Simulation summary

Formula  Space group  System  Method  Remark  Result
oxygen interstitial near the heterointerface of an amorphous Al2O3 film on amorphous InGa3Zn2O8  -  site in a-InGa3Zn2O8 at 0.2 Å from interface no. 1, bound to 1 O in the +2 state and to 2 Ga plus 2 Zn in the -2 state, Fermi energy at the a-InGa3Zn2O8 valence band edge, vs. O2 molecules  HISS  one site in one model; includes a wider rearrangement of the stack; not checked against measurements  defect formation energy in charge state +2 -2.74 eV; defect formation energy in charge state +1 -1.09 eV
β-Si3N4(0001) surface with 6.0 NH2/nm² and 6.0 NH/nm²  -  reaction N-H* + SiH2Me2 → N-SiHMe2* + H2 (first ligand exchange), simulation cell of area 1.50 nm²  transition-state theory on HSE06-D3(BJ)//r2SCAN+rVV10 with a ωB97M-V cluster correction  r2SCAN+rVV10 missed its lab check on barriers  decadic logarithm of the rate of passage over the barrier (s⁻¹ per empty site) starting from gas at 1 Torr and 100 °C -14.6; decadic logarithm of the rate of passage over the barrier (s⁻¹ per empty site) starting from gas at 1 Torr and 200 °C -11.4; decadic logarithm of the rate of passage over the barrier (s⁻¹ per empty site) starting from gas at 1 Torr and 300 °C -9.2; decadic logarithm of the rate of passage over the barrier (s⁻¹ per empty site) starting from gas at 1 Torr and 400 °C -7.7; log10(kf/s⁻¹) at 100 °C starting from the adsorbed pre-reaction complex -7.8; log10(kf/s⁻¹) at 200 °C starting from the adsorbed pre-reaction complex -3.6
SiH2Cl2 molecule adsorbed on the bare (001) facet of W2N in the tetragonal β-Mo2N structure  -  not dissociated, surface concentration 0.68E14 cm-2  r2SCAN+rVV10  the surface is metastable, as it has a lower form; at best metastable, as a reacted form is lower in r2SCAN+rVV10  Bader net charge on the adsorbed molecule or its fragments -0.09 e; work function change upon adsorption -0.61 eV
an N dangling bond (backed by two Ga and one Al) near the interface of Si3N4 on the polar faces of Al0.25Ga0.75N  -  0.8 Å into the Al0.25Ga0.75N from interface 2, the N face, (000-1), of Al0.25Ga0.75N against Si3N4, total charge 0, reaction: N-H → bare N + H on a nearby anion  r2SCAN + harmonic transition-state theory  one path at one site in one model; only H's modes are counted; no tunnelling; not checked against measurements  kf,H/kf,D at 125 °C 4.1; kf,H/kf,D at 400 °C 2.4; reverse H/D kinetic isotope effect at 125 °C 4.1; reverse H/D kinetic isotope effect at 400 °C 2.4
zinc-blende ZnS  F-43m  interstitial Ni (Ni_i) diffusion, path: the lowest for long-range travel, charge 0  HSE  not checked against measurements  lowest principal value of the migration dipole tensor, P_saddle − ⟨P_ground⟩ with the ground state averaged over its orientations (positive when it dilates the lattice) -1.7 eV; ΔP2 (ΔP1 ≤ ΔP2 ≤ ΔP3), principal values of the saddle-point elastic dipole minus the orientation-averaged ground-state dipole, positive = expansive -1.6 eV; maximum eigenvalue of the elastic dipole difference P_saddle − ⟨Pgs⟩, with ⟨ ⟩ the average over orientations (positive = expansive) 3.9 eV
Sc_Si in C54-TiSi2(131) (Si/Ti termination, site depth 4.6 Å)  -  indices refer to a cell with a < b < c  BEEF-vdW on rescaled rev-vdW-DF2 geometries  the same calculation in rev-vdW-DF2 missed its lab check on pure metals  Sc_Si defect formation energy with chemical potentials from solid Sc and solid Si 1.06 eV
Mg_Ni substitutional defect at the Σ5 (310)[001] symmetric tilt GB in NiSi2 (fluorite)  -  solute concentration at the boundary of 1 atom/0.92 nm²  r²SCAN  not checked against measurements; may depend strongly on the coverage; the fracture surfaces are metastable; the cut leaves faces that lie above the crystal's plain ones  solute-induced change in the work of separation per solute atom in the Rice-Wang model, solute staying where cleavage leaves it (negative = embrittling) -0.82 eV; ΔW_sep (solute at its as-cleaved surface site) -0.14 J/m²; ΔE_seg,surf vs substitutional site in bulk NiSi2, as-cleaved solute position, negative if bound -3.87 eV
Ta(110) slab, initially bare, with Cl surface coverage of 19.6 atoms per square nanometre  -  removal of one surface atom as TaCl5(g), cell area 0.92 nm²  rev-vdW-DF2//r2SCAN+rVV10  not checked against measurements; a rebuilt layer, which a real surface needn't reach; an upper bound  ΔE_rem (minimum over sites found, any ligands supplied by the surface) -1.44 eV
cubic Sc2O3  -  Pt substituting for Sc (PtSc), Wyckoff position 24d, coordinated by 6 O at an average distance of 2.12 Å  DD-RSH-CAM  a further charge may be stable  lowest stable charge state -3 e
Ru_6 on Si(111) terminated with 1 ML CH3, counted as one CH3 per top Si atom  -  minimum-energy configuration found, non-reacted with the surface  r2SCAN+rVV10  this method missed its lab check; may include a change of the surface itself; an atom lies within the surface; the lowest form lies wholly beneath the top layer; the flat form isn't level  formation energy per atom relative to the bulk metal 0.52 eV; cluster binding energy per atom with respect to atoms in vacuum (> 0 if bound) 6.15 eV; binding energy relative to separate adsorbed clusters of 4 and 2 atoms (positive if bound) 3.09 eV; binding energy relative to separate adsorbed clusters of 3 and 3 atoms (positive if bound) 3.73 eV
am-SiO2 with a surface OH concentration of 4.1 per nm²  -  C atom (in a molecule with no bond to the surface; bonded to H and 2 C; one of 5 alike) of intact adsorbed SiPh(OMe)3, 0.69 nm⁻² coverage  HSE06 ΔSCF on r2SCAN+rVV10 geometries  not checked against measurements; one small patch, and a learned potential made the glass; the surface is metastable, as it has a lower form  core-level C 1s binding-energy shift (relative to C bonded to H and 2 C in gaseous SiPh(OMe)3, a mean over 5 such atoms) -0.54 eV
reaction Ru(chd)(CO)3* → Ru(chd)(CO)2* + CO* on Al/Ru-terminated RuAl(110)  -  chd: 1,3-cyclohexadiene  harmonic transition-state theory on r2SCAN+rVV10//rev-vdW-DF2  the same calculation in rev-vdW-DF2 missed its lab check on barriers; the barrier may be too low, as DFT didn't follow the whole path; the slab's lower magnetic state isn't used  log₁₀ of the forward rate constant kf (s⁻¹) at 200 °C 10.6; log₁₀ of the forward rate constant kf (s⁻¹) at 300 °C 11.0; log₁₀ of the forward rate constant kf (s⁻¹) at 400 °C 11.3; log10 of the reverse rate coefficient in s⁻¹ per surface site at 300 °C, for unit coverages of the reacting species 4.3; log10 of the reaction probability per gas-surface collision at 300 °C 0.0
MgO  Fm-3m  F on O's site next to interstitial H, charge +1, spin 1/2, about C3v symmetry, nucleus: Mg with 1 H at 2.00 Å and 6 O at 2.08 to 2.16 Å, 2.0 Å from the atom with the most spin  HSE  this charge is never the stable one  ²⁵Mg quadrupolar coupling constant CQ 0.48 MHz; local spin population from Voronoi analysis -0.006 electrons; s contribution to the site's PAW-sphere spin magnetisation -0.001 electrons; PAW-sphere p spin population of the atom -0.002 electrons
AlMe2(OiPr) adsorbed on bare wurtzite ZnO(10-10)  -  coverage 0.75 per nm², intact  ωB97M-V//r2SCAN+rVV10  not checked against measurements; counts from the monomer, though the vapour can be largely dimers  adsorption energy E_ads (negative = exothermic) -3.29 eV
ZnSnO3 glass  -  reaction Zn-O + H2O → Zn-OH + H-O of one molecule with one Zn-O bond, at one typical 2.06 Å bond of the attacked ZnO5 unit, leaving-group O attached to 2 Sn and 2 Zn, its other bonds at 104°, 109° and 110° to this one  r2SCAN+rVV10  a learned potential made the glass; the highest of 2 saddles; the H passes by way of another atom; a higher saddle may lie on the way  computed transition-state band gap at Γ 1.07 eV
Fe ad-cluster of 2 atoms on Ir(111)  -  minimum-energy configuration found, non-reacted with the surface  r2SCAN+rVV10  this method missed its lab check  per-atom dissociation energy of the supported cluster into isolated adatoms 0.01 eV; E_(N−1) + E1 − EN (adsorbed clusters and isolated adatom) 0.01 eV; formation energy per atom relative to the bulk metal 0.37 eV; cluster binding energy per atom with respect to atoms in vacuum (> 0 if bound) 4.52 eV
C  Fd-3m  As on C's site next to interstitial C, charge +2, C1 but nearly Cs symmetry, local vibrational mode: the 3rd highest of 3 found about its light atoms, mostly of atoms other than the defect's C  r²SCAN  -  proportion of the vibrational mode's kinetic energy localised on one carbon atom 1.30 Å from the defect's carbon 0.45; squared amplitude of the normalized mass-weighted eigenvector on a nearby C atom (larger value of 2 such atoms) 0.31; mode kinetic energy fraction on the smaller contributor of 2 nearby C atoms 0.17
C1 Ta1  Fm-3m  unsupported Ø 1.04 nm nanowire with [110] axial orientation, made, 24 atoms per unit cell, composition Ta12C12, T = 300 K, transport along the wire axis  PBEsol + non-self-consistent spin-orbit coupling on rescaled r2SCAN geometries  not checked against measurements  G_ball (ΔEF = -0.2 eV) 6.97 G₀; G_ball (ΔEF = -0.1 eV) 5.96 G₀; G_ball (ΔEF = +0.1 eV) 4.58 G₀; G_ball (ΔEF = +0.2 eV) 5.09 G₀
Mo1 P1  P-6m2  interstitial Sn atom (Sn_i)  r²SCAN  not checked against measurements; it pushes an atom of P off its site  solution energy of Sn relative to bulk Sn 7.63 eV
Hf1 O4 Zr1  Pc  W–vacancy defect pair (WHf–VO), ordered alloy, lowest-energy configuration for each charge state  HSE  not checked against measurements  lowest principal value of the defect elastic dipole, q = +4, Fermi energy at the valence-band maximum (expansion positive) -10.7 eV; intermediate principal double-force moment of the defect (elastic dipole, positive = expansive), charge +4, Fermi level at the top of the valence band 2.3 eV; largest elastic dipole eigenvalue at charge +4, Fermi energy at the valence-band maximum (positive if the lattice expands) 12.1 eV
Cd1 S1  P63mc  WZ, [0001] tension, other σij = 0  r²SCAN  -  stored elastic energy at 15% elongation 119.9 meV per atom; stored elastic energy at 16.9% elongation 148.9 meV per atom; stored elastic energy at 17.5% elongation 158.9 meV per atom; stored elastic energy at 18.1% elongation 168.6 meV per atom; stored elastic energy at 18.8% elongation 178.4 meV per atom; stored elastic energy at 20% elongation 196.6 meV per atom
HfS2 (P-3m1) with P on 5.56% of the S sites (1.7×10²¹ cm⁻³)  -  bulk layered crystal, periodic array of neutral dopants, at the undoped r2SCAN+rVV10 lattice, no spin-orbit coupling  r2SCAN on r2SCAN+rVV10 geometries  not checked against measurements; its carriers are neither clearly free nor bound  vVB/vVB,0 after unfolding, at the one-hole-per-dopant energy 1; spectral weight remaining in the unfolded VB where the Fermi level would lie for one hole per dopant 67 %; P-projected weight of the valence band at the energy reached by one hole per dopant 23 %; pre-doping valence-band weight on the substituted host atom at the energy reached by one hole per dopant 5.1 %
the transition state of the gas-phase ligand exchange Ni(Me-amd)2 + BH3 → NiH(Me-amd) + BH2N(C(CH3)(NCH3))(CH3)  -  singlet path, step 1 of 2; Me-amd: N,N'-dimethylacetamidinate  ωB97X-D3(BJ)  spin-contaminated  nickel–nitrogen distance for the bond that the reaction cleaves 1.96 angstrom; Ni-N Mayer bond order (bond broken by the reaction) 0.70; boron–hydrogen distance for the bond that the reaction cleaves 1.26 angstrom; B-H Mayer bond order (bond broken by the reaction) 0.76; r_Ni–H (bond formed during the reaction) 1.83 angstrom; Mayer bond order for the nickel–hydrogen bond established in the course of the reaction 0.24
O interstitial in amorphous In-Ga-Zn-O (In:Ga:Zn = 3:1:2)  -  where, in charge state 0, a peroxide bond joins an O lying 1.93 Å from Zn and 2.44 Å from In to an O lying 2.27, 2.31 and 2.32 Å from three In atoms  HSE  a learned potential made the glass; not checked against measurements, and a related check on crystals missed; a single hole may be bound too weakly; one site in one model; includes a lasting rearrangement of the glass; a lower form of another sort isn't counted  defect correlation energy U_eff -0.97 eV